Calculated properties

crystal  symmetry  case  method  minimum direct G0W0 band gap with spin-orbit coupling (HSE06 starting point) [eV]  G0W0+SOC offset of the lowest direct gap above the band gap (HSE06 starting point) [eV]
BeCd3Te4  P-43m, no. 215  start: HSE06  G₀W₀@HSE06 (with r2SCAN's spin-orbit coupling added)  2.27  0.00
CdHgSeS  R3m, no. 160  start: HSE06  G₀W₀@HSE06 (with r2SCAN's spin-orbit coupling added)  0.91  0.00
Zn2HgTe3  Cc, no. 9  start: HSE06  G₀W₀@HSE06 (with r2SCAN's spin-orbit coupling added)  1.52  0.00
kyawthuite (bismuth antimonate)  -  start: HSE06  G₀W₀@HSE06 (with r2SCAN's spin-orbit coupling added)  4.87  0.04
ZrPbO4  I41/a, no. 88  start: HSE06  G₀W₀@HSE06 (with r2SCAN's spin-orbit coupling added)  3.49  0.00